At the PBEsol ΔSCF on HSE06 geometries level, a Si atom (bonded to 1 H at 1.48 Å, 2 O at 1.63 to 1.64 Å and 1 Si at 2.36 Å; bonded to the added H; 0.1 Å into the Si0.75Ge0.25 from the interface) at interstitial H (charge 0; spin moment 1 μB; 0.9 Å into the amorphous SiO2 from the interface) in a stack of SiO₂/Si₀.₇₅Ge₀.₂₅(001) stack with the Si₀.₇₅Ge₀.₂₅ coherently strained to silicon (remark: atoms' shifts narrowly missed their lab check; one small model of the interface; the alloy is an ordered stand-in; the frozen core made Si's shifts 12% too large in test molecules) shows a silicon 2p chemical shift excluding final-state screening, referred to the average photoemission line inside the Si₀.₇₅Ge₀.₂₅ without the defect of 0.87 eV and a core-hole relaxation part of the Si 2p chemical shift with respect to the mean line inside the defect-free Si₀.₇₅Ge₀.₂₅ of 0.90 eV.